{"compound": "Nb diffusion in bulk hcp Ru", "method": "DFT (PBEsol)", "remark": "the same calculation in r2SCAN missed its lab check", "overall diffusion activation energy (migration plus any defect formation) [eV]": 5.34}
{"compound": "migration of boron in the plane of the coincidence interface between Ir(111) and the Ti-terminated (111) face of TiN", "system": "16:13 coincidence cell, rotation angle 13.9°, TiN strained by 0.8% and 0.8%", "method": "DFT (r2SCAN)", "remark": "this method missed its lab check; an idealized interface", "Ea along [-101], with any defect formation energy included [eV]": 2.33, "Ea along [1-21], with any defect formation energy included [eV]": 2.33, "minimum activation energy over directions, referenced to bulk diffusion [eV]": -0.07, "lowest grain-boundary diffusion activation energy relative to bulk, including the segregation energy [eV]": -0.91}
{"compound": "Pd diffusion along the coincidence interface of Cu(111) with N-terminated TiN(111)", "system": "matched at 4:3 surface cells, rotated by 30°, TiN strained by -2.4% and -2.4%", "method": "DFT (PBEsol)", "remark": "the same calculation in r2SCAN missed its lab check; an idealized interface", "Ea along [-101], with any defect formation energy included [eV]": 1.71, "Ea along [1-21], with any defect formation energy included [eV]": 1.71, "minimum activation energy over directions, referenced to bulk diffusion [eV]": -0.50, "lowest grain-boundary diffusion activation energy relative to bulk, including the segregation energy [eV]": -0.52}
{"compound": "Zn grain-boundary diffusion in fcc Rh along the Σ5 (310)[001] symmetric tilt boundary", "method": "RPBE", "remark": "the same calculation in r2SCAN missed its lab check", "Ea along [001], with any defect formation energy included [eV]": 1.96}
{"compound": "interphase-boundary diffusion of Th along coincidence-matched Ir(111)/N-terminated WC-prototype TaN(0001)", "system": "16:13 coincidence cell, rotation angle 13.9°, TaN strained by 2.7% and 2.7%", "method": "DFT (r2SCAN)", "remark": "this method missed its lab check; an idealized interface", "Ea along [1-21], with any defect formation energy included [eV]": 4.20}
{"compound": "B diffusion along the coincidence interface of Ru(0001) with β-Si3N4(0001)", "system": "25:3 coincidence cell, rotation angle 30°, Si3N4 strained by 2.6% and 2.6%", "method": "RPBE", "remark": "the same calculation in r2SCAN missed its lab check; an idealized interface", "Ea along [2-1-10], with any defect formation energy included [eV]": 1.82, "Ea along [01-10], with any defect formation energy included [eV]": 1.82, "minimum activation energy over directions, referenced to bulk diffusion [eV]": 0.15, "lowest grain-boundary diffusion activation energy relative to bulk, including the segregation energy [eV]": -1.53}
{"compound": "oxygen interfacial diffusion at the coincidence-lattice interface of Cu(111) against Al-terminated Al2O3(0001) in its α phase", "system": "13:4 coincidence cell, rotation angle 13.9°, Al2O3 strained by -4.2% and -4.2%", "method": "DFT (r2SCAN)", "remark": "this method missed its lab check; an idealized interface; the cell's two interfaces act on each other across the thin layer", "Ea along [-101], with any defect formation energy included [eV]": 2.02, "Ea along [1-21], with any defect formation energy included [eV]": 2.02, "minimum activation energy over directions, referenced to bulk diffusion [eV]": 1.42, "lowest grain-boundary diffusion activation energy relative to bulk, including the segregation energy [eV]": -1.41}
{"compound": "Mn diffusion along the fcc Cu Σ3[1-10](112) STGB", "method": "RPBE", "remark": "the same calculation in r2SCAN missed its lab check", "Ea along [1-10], with any defect formation energy included [eV]": 1.14, "Ea along [11-1], with any defect formation energy included [eV]": 1.36, "minimum activation energy over directions, referenced to bulk diffusion [eV]": -0.51, "lowest grain-boundary diffusion activation energy relative to bulk, including the segregation energy [eV]": -0.60}